First-principles data

crystal & space group & functional & remark & net spin moment [μB/atom] \\
\hline
SrZnOS & P63mc & r2SCAN meta-GGA & - & 0.00 \\
Pb2HgBr6 & P-1 & rev-vdW-DF2 & - & 0.00 \\
Cs2LiGaAs2 & Pmm2 & r2SCAN meta-GGA & - & 0.00 \\
CuNbSe2 & P63mc & r2SCAN meta-GGA & - & 0.00 \\
CuGaO2 & Pna21 & r2SCAN meta-GGA & - & 0.00 \\
Ra2IrH4 & I4/mmm & DFT (PBEsol) & - & 0.00 \\
CuAlSi & F-43m & DFT-LDA & - & 0.00 \\
SrLaNi4P4 & Cmmm & r2SCAN meta-GGA & - & 0.00 \\
Cs2NiO2 & I4/mmm & r2SCAN+rVV10 & - & 0.00 \\
BaNiF6 & R-3m & r2SCAN+U & - & 0.00 \\
BiGaO3 & R3c & r2SCAN meta-GGA & - & 0.00 \\
LiLaTi2O6 & R3 & r2SCAN+rVV10 & - & 0.00 \\
TiAl4C4 & R-3m & r2SCAN meta-GGA & - & 0.00 \\
ScBr2F & Immm & r2SCAN+rVV10 & - & 0.00 \\
CrSeBr & Amm2 & r2SCAN+rVV10 & the magnetic order is undecided & 0.00 \\
BaPO3 & P321 & r2SCAN meta-GGA & - & 0.00 \\